Simulation summary

crystal; symmetry; system; functional; mean atomic volume [Å^3/atom]
cubic GaNY3; No. 221; +1.6% [001] uniaxial strain; r2SCAN+SOC; 21.5
Ag2ZnSiS2TeSe; P1; -; HSE06; 23.9